Simulation summary

Calculations on Au2Nb in P6/mmm, hexagonal (pressure: 12 GPa) with PBEsol yield a D(E) averaged from about 0.2 eV below to about 0.2 eV above E_F of 0.295 states/eV per atom and a mean carrier speed at the Fermi energy of 6.626 10⁵ m/s.